GaN, Al_Ga-Be_Ga associate, charge 0, spin 1/2, about Cs symmetry, nucleus: N with 1 Al at 1.89 Å and 2 Ga at 1.94 Å, with the most spin; HSE06; isotropic ¹⁴N hyperfine coupling a: 28.1 MHz; axial ¹⁴N hyperfine coupling b (A∥ = a + 2b): 36.5 MHz; quadrupole coupling eQVzz/h of ¹⁴N: 4.86 MHz; field-gradient asymmetry η: 0.24; net spin on the atom (in its Voronoi cell): 0.798 electrons; net s spin on the atom (in its PAW sphere): 0.020 electrons
AlN, Hf_Al-Mg_Al associate, charge +1, spin 1/2, about Cs symmetry, nucleus: N with 3 Al at 1.91 Å and 1 Mg at 2.18 Å, with the most spin; r²SCAN on HSE06 geometries (remark: in a test radical the isotropic part was over 25% off the all-electron value); isotropic ¹⁴N hyperfine coupling a: 30.4 MHz; axial ¹⁴N hyperfine coupling b (A∥ = a + 2b): 26.1 MHz
BN (space group F-43m, #216), Mg_B-H_i associate, charge +1, spin 1/2, about Cs symmetry, nucleus: N with 3 B at 1.50 to 1.52 Å and 1 Mg at 1.83 Å, 2.99 Å from the atom with the most spin, mean of 2 alike; PBEsol on HSE06 geometries (remark: probably depends on the cell's size); isotropic ¹⁴N hyperfine coupling a: 0.77 MHz; axial ¹⁴N hyperfine coupling b (A∥ = a + 2b): 2.63 MHz; quadrupole coupling eQVzz/h of ¹⁴N: -2.80 MHz; net spin on the atom (in its Voronoi cell): 0.045 electrons